tetragonal perovskite TiBaO3, Cu interstitial (Cu_i)
functional: r2SCAN meta-GGA
remark: the perfect host is probably unstable at 0 K
Bader charge of the Cu atom in charge state +3: 1.19 e
Bader charge of the Cu atom in charge state +2: 1.04 e
Bader charge of the Cu atom in charge state +1: 0.70 e

m-HfO2, substitutional Mo impurity at the Hf site (Mo_Hf), charge -3, spin 1/2, about C1 symmetry, nucleus: O with 3 Hf at 2.08 to 2.14 Å, 2.77 Å from the atom with the most spin
functional: HSE06 hybrid DFT
remark: this charge is never the stable one
l = 1 component of the spin population in the atom's PAW sphere: 0.013 electrons

the gas-phase dissociation GaCl2(dmae) → GaCl2 + dmae, dmae: 2-dimethylaminoethoxo
functional: PBE0-D3(BJ)//ωB97X-D3(BJ)
remark: not checked against measurements
bond dissociation energy at 0 K: 4.50 eV

PdSr2 in #62, relaxed using the r2SCAN functional, b the shortest axis and c the longest
functional: LAK
mean Fermi velocity vF: 3.94 ×10⁵ m/s